r2SCAN meta-GGA predicts that Na4TlIn3O8 [R-3m] has a first-neighbor distance r(In–O) of 2.21 Å, a first-neighbor distance r(Tl–O) of 2.28 Å and a first-neighbor distance r(Na–O) of 2.39 Å.

r²SCAN+rVV10 gives K3ZrSe3 [C2/m] a computed minimum direct energy gap of 0.71 eV.

r2SCAN meta-GGA predicts that La2Ni2ZnGa3 [Cmmm] has a R(450 nm) of 48 %, a R(550 nm) of 49 %, a R(633 nm) of 51 % and a R(650 nm) of 52 %.

r2SCAN meta-GGA predicts that Sr2Pt3GaSi4 [P-4m2] has a spectral width of the hyperbolic regime of 0.00 eV and a mean interband ε″ (800–2500 nm) of 30.